Simulation summary

formula, case, method, remark, "H dissociation energy to interstitial H 5.0 Å into a-InGaZnO4, E_F at the VBM of a-InGaZnO4 [eV]", "E_B, positive when bound, relative to interstitial H 5.0 Å deep in amorphous InGaZnO4, E_F at the centre of the amorphous InGaZnO4 gap [eV]", "energy to release H to an interstitial site 5.0 Å into amorphous InGaZnO4, Fermi level at the CBM of amorphous InGaZnO4 [eV]"
"missing O atom with H added, near the boundary of amorphous SiO2 on amorphous InGaZnO4 (model 2)", 6.4 Å into the amorphous InGaZnO4 from interface 2, HSE06, one site in one model; includes a wider rearrangement of the stack; a lower structure may be missing; the passivant doesn't stay bonded at the defect; not checked against measurements, 0.22, 0.22, 0.22